Calculations on the (Sn_Ge + N_Ge) complex in diamond-cubic germanium (at the measured lattice, charge +1, atom: Sn with 1 N at 2.29 Å and 3 Ge at 2.63 to 2.64 Å, part of the defect) with r2SCAN ΔSCF (remark: such values missed their lab check, which had only other elements; one k-point can split like atoms by about 0.3 eV) yield a Sn 3d BE shift due to initial-state effects, relative to the Sn-on-Ge defect at q = 0 of 0.75 eV.